With r2SCAN+U, we obtain for Ta3Mo(PO4)6 in R3 an other spins edge below the valence band top of 1.86 eV and an other spins edge above the conduction band bottom of 0.01 eV.
Calculations on NbMnCaSrO₆ in I4̄m2, No. 119 with r2SCAN+U yield a gap slope with pressure of -15.6 meV/GPa, a computed gap slope with log volume of 2.55 eV, a computed least direct gap slope with log volume of 2.11 eV, a log moment slope with log volume of 0.21 and a hydrostatic bulk modulus of 164 GPa.
With r²SCAN, we obtain for Fe₂AgSr₂N₃ in C2/c, No. 15 an electron effective mass of 0.91 m_e.
With r²SCAN, we obtain for CsRe(PO4)2 in P-3 a field gradient Vzz (Cs) of 7.10 ×10²¹ V/m², a field gradient's asymmetry (Cs) of 0.00, a quadrupole coupling size (Cs) of 0.589 MHz, a highest NQR line (Cs) of 0.126 MHz, a field gradient Vzz (Re) of 28.7 ×10²¹ V/m² and a field gradient's asymmetry (Re) of 0.09.
Calculations on C5H5BrCuN3O2 in P21/c with r2SCAN+rVV10 yield a bulk over shear modulus of 2.93, a longitudinal sound speed of 3.18 km/s, a transverse sound speed of 1.54 km/s, a mean sound speed of 1.73 km/s, a Debye temperature of 232 K and a minimum lattice thermal conductivity of 0.70 W/(m K).
With r2SCAN+U, we obtain for MnFe₂P₃O₁₂ in C2/c, No. 15 a computed band gap of 0.91 eV.
Calculations on Co₂VYSb₂ in Pmn2₁, No. 31 with r²SCAN yield a nearest neighbours (V–Co) of 2.18 Å, a nearest neighbours (Co–Sb) of 2.46 Å and a nearest neighbours (Y–Co) of 2.74 Å.
Calculations on Bi₂AuPd₂ in Immm, No. 71 with r²SCAN yield a reflectance (450 nm) of 58 %, a reflectance (550 nm) of 61 %, a reflectance (633 nm) of 63 % and a reflectance (650 nm) of 64 %.
With r2SCAN+rVV10, we obtain for CuPt2Te4 in Cmmm a formation energy of -0.31 eV/atom.
With r²SCAN, we obtain for PdFe₄V in F4̄3m, No. 216 an electrons per atom (filled shells, V 3d) of 3.8, a band centre from the Fermi level (filled shells, V 3d) of -1.75 eV, an electrons per atom (filled shells, Fe 3d) of 6.7, a band centre from the Fermi level (filled shells, Fe 3d) of -2.62 eV, an electrons per atom (filled shells, Pd 4d) of 9.3 and a band centre from the Fermi level (filled shells, Pd 4d) of -3.30 eV.
Calculations on C₂H₅O₃Re in P2₁/c, No. 14 with r2SCAN+rVV10 yield a distance to the next valence band of 0.00 eV.
With r2SCAN+rVV10 shifted to the HSE06 gap, we obtain for C₈H₁₇NO₈ in P1̄, No. 2 an onset of direct absorption at 1 per μm of 6.25 eV, a computed onset above band gap of 0.11 eV, an onset of direct absorption at 10 per μm of 6.27 eV, a direct absorption at 589 nm of 0.00 per μm and an efficiency of an ideal solar cell 0.5 μm thick by direct absorption of 0.0 %.